{"compound": "NaBa2CsCl6", "space_group": "R3, #146", "method": "PET-MAD-S 1.6+D3(BJ) (machine-learned potential)", "elastic constant C44 [GPa]": 7.01, "polycrystalline Poisson's ratio ν (Hill average)": 0.370, "vL (polycrystal) [km/s]": 2.965, "isotropic aggregate VS [km/s]": 1.347, "elastic Debye temperature θD [K]": 137.2}
{"compound": "Cu3Ni", "space_group": "Pm-3m, #221", "method": "DFT (PBEsol)", "elastic constant C44 [GPa]": 98.33, "polycrystalline Poisson's ratio ν (Hill average)": 0.352, "vL (polycrystal) [km/s]": 5.355, "isotropic aggregate VS [km/s]": 2.559, "elastic Debye temperature θD [K]": 385.3}
{"compound": "Ru3Rh2Ag", "space_group": "P3m1, #156", "method": "MACE-MPA-0 (machine-learned potential)", "elastic constant C44 [GPa]": 81.92, "polycrystalline Poisson's ratio ν (Hill average)": 0.289, "vL (polycrystal) [km/s]": 5.741, "isotropic aggregate VS [km/s]": 3.125, "elastic Debye temperature θD [K]": 425.3}
{"compound": "Hf4N2AsTe", "space_group": "P-6m2, #187", "method": "SevenNet-l3i5 (machine-learned potential)", "elastic constant C44 [GPa]": 50.50, "polycrystalline Poisson's ratio ν (Hill average)": 0.348, "vL (polycrystal) [km/s]": 4.327, "isotropic aggregate VS [km/s]": 2.090, "elastic Debye temperature θD [K]": 276.5}